Ru<sub>2</sub>CoNi<sub>2</sub>Al<sub>5</sub> in P4mm, no. 99, (110) face, 6.2-Å-thick slab; r2SCAN+rVV10 (remark: doubtful: it includes the strain energy of another functional's geometry); surface energy σ: 2.39 J m-2
TiRhCu<sub>2</sub> in I4/mmm, no. 139, (100) face, 7.1-Å-thick slab; rMS-RPBEl (remark: doubtful: it includes the strain energy of another functional's geometry); surface energy σ: 2.16 J m-2
Pd<sub>5</sub>Sn in R32, no. 155, (10-10) face, 4.2-Å-thick slab; HSE12s (remark: doubtful: it includes the strain energy of another functional's geometry); surface energy σ: 1.41 J m-2
BaB<sub>6</sub> in Pm-3m, no. 221, (311) face, 6.4-Å-thick slab; LDA (remark: doubtful: it includes the strain energy of another functional's geometry); surface energy σ: 2.49 J m-2
CsRb<sub>4</sub>F<sub>5</sub> in C2/m, no. 12, (010) face, 4.0-Å-thick slab; LDA (remark: doubtful: it includes the strain energy of another functional's geometry); surface energy σ: 0.42 J m-2
Ga<sub>4</sub>AlSb<sub>5</sub> in I-4, no. 82, (100) face, 4.8-Å-thick slab; WC (remark: doubtful: it includes the strain energy of another functional's geometry); surface energy σ: 0.80 J m-2
polar orthorhombic ZrO<sub>2</sub>, (110) face, 7.3-Å-thick slab; r2SCAN+D3(BJ)-ATM; surface energy σ: 1.75 J m-2; vs experiment: ZrO2 (monoclinic, P21/c): mean surface energy = 3.4 J/m² (surface enthalpy, anhydrous surface, averaged over facets, calorimetry on nanoparticles)
HgZnS<sub>2</sub> in Pmn2<sub>1</sub>, no. 31, (110) face, 10.6-Å-thick slab; r2SCAN+D3(BJ)+SOC (remark: doubtful: it includes the strain energy of another functional's geometry); surface energy σ: 0.71 J m-2
Mg2CdHgTe4 in P3m1, (11-20) surface, 11.4 Å film; r2SCAN+D3(BJ)+SOC (remark: doubtful: it includes the strain energy of another functional's geometry); surface energy σ: 0.36 J m-2
VCr in Fd-3m, (111) surface, 16.6 Å film; r2SCAN; surface energy σ: 3.43 J m-2
Ag<sub>2</sub>In in Pnma, no. 62, (010) face, 8.4-Å-thick slab; MS1 (remark: doubtful: it includes the strain energy of another functional's geometry); surface energy σ: 0.83 J m-2
CrIr<sub>2</sub> in P-62m, no. 189, (10-10) face, 12.4-Å-thick slab; PBEsol; surface energy σ: 2.97 J m-2
Fe<sub>3</sub>AlGe in R-3m, no. 166, (10-11) face, 8.4-Å-thick slab; MACE-MPA-0 (machine-learned potential); surface energy σ: 1.64 J m-2
hexagonal Ti<sub>3</sub>Sn, (10-10) face, 5.1-Å-thick slab; rev-vdW-DF2 (remark: doubtful: it includes the strain energy of another functional's geometry); surface energy σ: 1.72 J m-2
OsSbTe in P2<sub>1</sub>/c, no. 14, (010) face, 9.8-Å-thick slab; r2SCAN; surface energy σ: 1.12 J m-2
La<sub>2</sub>PdAl<sub>6</sub> in P-3m1, no. 164, (10-10) face, 10.5-Å-thick slab; HISS (remark: doubtful: it includes the strain energy of another functional's geometry); surface energy σ: 0.97 J m-2
AgAlS<sub>2</sub> in Pna2<sub>1</sub>, no. 33, (100) face, 13.2-Å-thick slab; optB88-vdW (remark: doubtful: it includes the strain energy of another functional's geometry); surface energy σ: 0.65 J m-2
Pt<sub>2</sub>AuZn<sub>6</sub> in C2/m, no. 12, (001) face, 15.7-Å-thick slab; HSE06 (remark: doubtful: it includes the strain energy of another functional's geometry); surface energy σ: 1.06 J m-2
CaZn2Sb2 in P-3m1, (10-11) surface, 10.2 Å film; LDA (remark: doubtful: it includes the strain energy of another functional's geometry); surface energy σ: 0.43 J m-2
RuCo5Ni in R3m, (11-20) surface, 3.8 Å film; PET-OMat-S (machine-learned potential); surface energy σ: 2.46 J m-2
Zr<sub>3</sub>S in Cmcm, no. 63, (010) face, 5.0-Å-thick slab; r2SCAN+SOC (remark: doubtful: it includes the strain energy of another functional's geometry); surface energy σ: 1.83 J m-2
MgCoAs in Pnma, (010) surface, 5.9 Å film; PBEsol; surface energy σ: 1.27 J m-2
FeCo<sub>4</sub>Pt in P6/mmm, no. 191, (10-10) face, 13.8-Å-thick slab; BEEF-vdW (remark: doubtful: it includes the strain energy of another functional's geometry); surface energy σ: 2.17 J m-2
GdO<sub>2</sub> in C2/m, no. 12, (010) face, 5.8-Å-thick slab; HISS (remark: doubtful: it includes the strain energy of another functional's geometry); surface energy σ: 1.39 J m-2